First-principles data

With HSE06 hybrid DFT, we obtain for a neutral Zn vacancy (site 2 of 3) in Zn6S5Se (space group P31m) (supercell of 36 atoms) a calculated widest band gap in the vicinity of the Fermi level of 2.617 eV, a calculated energy gap between occupied and unoccupied states of 0.000 eV, a net spin magnetisation per cell of 1.999 μB and a maximum local spin moment of 0.410 μB.
With HSE12s, we obtain for the (100) surface of YSc2ZrSb2 (space group I4mm) (4.2 Å slab) a calculated VBM–CBM gap of 0.00 eV.